compound; case; theory; energy of zero-point vibrations [eV]; minimum harmonic frequency ω_min [cm⁻¹]; highest vibrational frequency in the harmonic approximation [cm⁻¹]
gaseous SiH(OSiH3)⁺; doublet, cation of: hydrido(siloxo)silicon; ωB97X-D3(BJ); 0.997; 60; 2348